We ran r2SCAN+rVV10 on MoCl5 adsorbed on a full inhibitor layer of CF3COOH (bound by CF3COOH + OH* → C2O2F3* + H2O; 3.4 per nm²) on amorphous SiO2 surface bearing 4.1 OH groups per nm² (1.45 nm² of surface per supercell) (remark: one patch of a glass that a learned potential made; the slab has a lower form) and found that its minimum Mo(molecule)–O(inhibitor) distance is 2.31 angstrom, its precursor Mo height relative to the top of the undisturbed layer (highest heavy atom) is -0.4 angstrom and its net QTAIM (Bader) charge of the adsorbed species is 0.00 e.
We ran r2SCAN+rVV10 on MoO2Cl2 adsorbed on a full inhibitor layer of butylphosphonic acid (bound by BuPO3H2 + OH* → PC4H10O3* + H2O; 3.4 per nm²) on amorphous TiO2 surface bearing 4.1 OH groups per nm² (1.46 nm² of surface per supercell) (remark: one patch of a glass that a learned potential made) and found that its minimum Mo(molecule)–O(inhibitor) distance is 2.27 angstrom, its precursor Mo height relative to the top of the undisturbed layer (highest heavy atom) is -0.7 angstrom and its net QTAIM (Bader) charge of the adsorbed species is -0.09 e.
We ran r2SCAN+rVV10 on MoO2Br2 adsorbed on a full inhibitor layer of acetic acid (bound by AcOH → C2H3O* + O* + ½ H2; 3.9 per nm²) on clean Mo(110) (1.54 nm² of surface per supercell) and found that its minimum Mo(molecule)–O(inhibitor) distance is 2.11 angstrom, its shortest O–Mo distance between the molecule and the surface (O in the molecule, Mo in the surface) is 2.07 angstrom, its precursor Mo height relative to the top of the undisturbed layer (highest heavy atom) is -0.4 angstrom and its net QTAIM (Bader) charge of the adsorbed species is -0.82 e.
When MoO2Cl2 adsorbed on a full inhibitor layer of acetic acid (bound by AcOH + OH* → C2H3O2* + H2O; 5.4 per nm²), less one molecule per cell, on amorphous Al2O3 surface bearing 7.2 OH groups per nm² (1.11 nm² of surface per supercell) is calculated with r2SCAN+rVV10 (remark: one patch of a glass that a learned potential made; the reference layer relaxed to a lower form; the slab has a lower form), the minimum Mo(molecule)–O(inhibitor) distance is 2.15 angstrom, the precursor Mo height relative to the top of the undisturbed layer (highest heavy atom) is -0.7 angstrom and the net QTAIM (Bader) charge of the adsorbed species is -0.14 e.